| Compound | System | Functional | Remark | (+3/+2) charge transition level above the VBM of monoclinic HfO2 [eV] | (+2/+1) charge transition level above the VBM of monoclinic HfO2 [eV] | (+1/0) charge transition level above the VBM of monoclinic HfO2 [eV] | (0/-1) charge transition level above the VBM of monoclinic HfO2 [eV] | (-1/-2) charge transition level above the VBM of monoclinic HfO2 [eV] |
|---|---|---|---|---|---|---|---|---|
| hafnium at an interstitial site near the junction of monoclinic-phase HfO2(001) and amorphous SiO2 | d = 1.1 Å from interface 2 into a-SiO2, bonding: 5 O (q = +4), 6 O (q = -2) | HISS | one site in one model; a metastable level in HSE06; includes a wider rearrangement of the stack; the defect moves or rebonds away from this site; the same calculation in HSE06 missed its lab check | 3.09 | 5.31 | 4.35 | 6.51 | 6.26 |